First-principles data

r2SCAN+rVV10 predicts that a free-standing (11-20) film of 9 cation layers cut from hexagonal (P-3m1) La2O3 (indexed on a 3.9 × 3.9 × 6.1 Å cell, bare) (remark: not checked against measurements) has an average net cation charge from Bader analysis in cation layer 1 from the surface, mean of both surfaces of 2.03 e, an average net cation charge from Bader analysis in cation layer 2 from the surface, mean of both surfaces of 2.08 e, an average net cation charge from Bader analysis in cation layer 3 from the surface, mean of both surfaces of 2.08 e, an average net cation charge from Bader analysis in cation layer 4 from the surface, mean of both surfaces of 2.08 e and an average net cation charge from Bader analysis in cation layer 5 from the surface, mean of both surfaces of 2.08 e.